Simulation summary

1. Fe2B2O5 (P-1), neutral Fe-on-B antisite (site 1 of 2), 36-atom cell: HSE06 density of states within about 0.4 eV of the Fermi level 0.018 states/eV per atom, net spin moment of the cell 37 μB, largest spin moment on one atom 3.904 μB
2. MgSc2Al9 (P4/mmm, #123), neutral Sc-on-Mg antisite (Sc(Mg)), supercell size: 48 atoms: PBEsol density of states within about 0.4 eV of the Fermi level 0.373 states/eV per atom